Ti6CoNi2 (space group Amm2); r2SCAN; DOS(EF) 0.63 per eV per atom
TaRuRhAl (space group F-43m); r2SCAN; DOS(EF) 0.60 per eV per atom
Mg2Ti7O15 (space group P21/m); r2SCAN+U; DOS(EF) 0.070 per eV per atom
Gd5Si3C (space group P63/mcm); r2SCAN; DOS(EF) 0.61 per eV per atom
Ti4IrSb2 (space group I4/mcm); r2SCAN; DOS(EF) 0.47 per eV per atom
SrSnSi (space group C2/m); r2SCAN; DOS(EF) 0.11 per eV per atom
TmTe2 (space group P4/nmm); r2SCAN+rVV10; DOS(EF) 0.15 per eV per atom
NbNiIn (space group I4mm); r2SCAN; DOS(EF) 0.80 per eV per atom
SrAlGeF (space group P4/nmm); r2SCAN; DOS(EF) 0.061 per eV per atom
LaRuSn (space group Pnma); r2SCAN; DOS(EF) 0.61 per eV per atom
La2NiRh (space group Amm2); r2SCAN; DOS(EF) 0.58 per eV per atom
EuPdTeO6 (space group P312); r2SCAN; DOS(EF) 0.44 per eV per atom
Sc2ZrPtO (space group P4/mmm); r2SCAN; DOS(EF) 0.75 per eV per atom
Sr9Sn3N2 (space group P-3m1); r2SCAN; DOS(EF) 0.49 per eV per atom
MgPtZn (space group P-6m2); r2SCAN; DOS(EF) 0.27 per eV per atom
SrAg2Sb2 (space group P4/nmm); r2SCAN+rVV10; DOS(EF) 0.25 per eV per atom
Sr4BiSbN (space group Cmcm); r2SCAN+rVV10; DOS(EF) 0.52 per eV per atom
Y3Ni7Cu2 (space group R-3m); r2SCAN; DOS(EF) 0.66 per eV per atom
La6As2P3Se (space group C2/m); r2SCAN+rVV10; DOS(EF) 0.20 per eV per atom
ZrMnNi (space group Imma); r2SCAN; DOS(EF) 0.73 per eV per atom
CaIrGaSn (space group C2/m); r2SCAN; DOS(EF) 0.41 per eV per atom
Ca2NiIn8 (space group P4/mmm); r2SCAN; DOS(EF) 0.41 per eV per atom
TiCo4Pt (space group F-43m); r2SCAN; DOS(EF) 1.11 per eV per atom
Hf3Te4 (space group P6_3/m); r2SCAN+rVV10; DOS(EF) 0.33 per eV per atom
Sr12Pd6In (space group Im-3); r2SCAN; DOS(EF) 0.51 per eV per atom
Sc13Hf3 (space group Amm2); r2SCAN; DOS(EF) 0.81 per eV per atom
Ni5Ga2Sb (space group I4/mmm); r2SCAN; DOS(EF) 0.46 per eV per atom
Mg3TiPt4 (space group Pmma); r2SCAN; DOS(EF) 0.36 per eV per atom
Sc2ZrRu (space group Imm2); r2SCAN; DOS(EF) 0.75 per eV per atom
Y2ZrNbN4 (space group P2/m); r2SCAN; DOS(EF) 0.33 per eV per atom
Ag2InSnSe4 (space group Pmn2_1); r2SCAN+rVV10; DOS(EF) 0.20 per eV per atom
La2RuIn8 (space group P4/mmm); r2SCAN; DOS(EF) 0.38 per eV per atom